Simulation summary

compound  case  method  remark  piezoelectric constant d33 [pm/V]  piezoelectric constant d31 [pm/V]  piezoelectric constant d32 [pm/V]  piezoelectric constant d15 [pm/V]  piezoelectric constant d24 [pm/V]  piezoelectric constant d33,f of a clamped film (along c) [pm/V]
B-doped polar orthorhombic Hf0.5Zr0.5O2 (Pca2₁) with B on 12.5% of cation sites and charge-compensating vacancies on 3.12% of O sites  zero stress, single Hf14Zr14B4O62 SQS, single domain, axis 1 ∥ long axis, axis 3 ∥ P (fluorite reference)  PBEsol  not checked against measurements  -1.6  -3.4  -1.0  -3.4  5.4  -2.84
ZrO2 (polar orthorhombic, No. 29) doped with La and Ta on 6.25% and 6.25% of the cation sites respectively  zero stress, single Zr28La2Ta2O64 SQS, single domain, axis 1 ∥ long axis, axis 3 ∥ P (fluorite reference)  r2SCAN+rVV10  not checked against measurements  -3.6  -3.6  -2.4  -3.3  9.4  -5.57
HfO2 in the polar orthorhombic Pca2_1 structure with Y replacing 3.12% and Sc replacing 3.12% of the cations, charge-balanced by vacancies on 1.56% of the O sites  zero stress, single Hf30YScO63 SQS, single domain, axis 1 ∥ long axis, axis 3 ∥ P (fluorite reference)  r²SCAN  not checked against measurements  -1.4  -3.3  -1.6  -3.0  6.8  -2.87
HfO2 in the polar orthorhombic Pca2_1 structure with Al replacing 3.12% and Gd replacing 3.12% of the cations, charge-balanced by vacancies on 1.56% of the O sites  zero stress, single Hf30AlGdO63 SQS, single domain, axis 1 ∥ long axis, axis 3 ∥ P (fluorite reference)  r2SCAN+rVV10  not checked against measurements  -2.2  -3.5  -1.6  -2.7  7.7  -3.67